First-principles data

Formula & Symmetry & Theory & Relative mass loss Δm/m_0 for the first I removal step [%] \\
\hline
tetragonal Cs₆PtSeI₂ & No. 129 & r2SCAN+rVV10 & 19.2 \\
cubic cesium tin iodide Cs₇Sn₄I₃ & No. 215 & r2SCAN+rVV10 & 21.3 \\
LiThI4 & P-1 & r2SCAN+rVV10 & 17.0 \\
La6PtI10 & P-1 & r2SCAN+rVV10 & 5.5 \\
monoclinic magnesium tin iodide Mg₃SnI₄ & No. 11 & r2SCAN+rVV10 & 36.3 \\
monoclinic thallium bismuth iodide TlBiI₄ & No. 13 & r2SCAN+rVV10 & 27.6 \\